{"compound": "orthorhombic tridymite (SiO2)", "space_group": "C2221", "system": "(1 1 0)-oriented surface, film thickness 4.4 Å", "method": "DFT-PBE", "CBM depth below vacuum [eV]": 2.97, "experimental value": "SiO2 (phase not stated): electron affinity = 0.9 eV"}
{"compound": "ordered CdS0.75Se0.25(11-20)", "space_group": "P3m1", "system": "film thickness 10.6 Å", "method": "DFT-PBE", "CBM depth below vacuum [eV]": 4.37}
{"compound": "As2Se3", "space_group": "C2/m", "system": "atomically thin sheet, 2-layer-thick film", "method": "DFT (LDA)", "CBM depth below vacuum [eV]": 4.73}
{"compound": "C", "space_group": "Fd-3m", "system": "(110) surface, 8.8 Å film, hydrogen-capped", "method": "HSE06@PBE", "CBM depth below vacuum [eV]": 0.82}
{"compound": "CsBrF6(11-20)", "space_group": "R-3", "system": "film thickness 4.0 Å", "method": "DFT-PBE", "CBM depth below vacuum [eV]": 4.36}
{"compound": "HfSn2S5Se", "space_group": "Cm", "system": "sheet, 2 layers", "method": "HSE06@PBE", "remark": "doubtful", "CBM depth below vacuum [eV]": 5.40}
{"compound": "InGaAlAs3", "space_group": "P3m1", "system": "(11-20) surface, 8.2 Å film", "method": "LAK", "CBM depth below vacuum [eV]": 3.83}
{"compound": "yttrium aluminum oxide YAlO3", "space_group": "R-3c", "system": "(11-20)-oriented surface, film thickness 10.5 Å", "method": "DFT-PBE", "CBM depth below vacuum [eV]": 2.40}